Computed values

HSE06 hybrid DFT gives LiLaSe2 in R-3m a cell volume per atom of 25.8 Å³ per atom.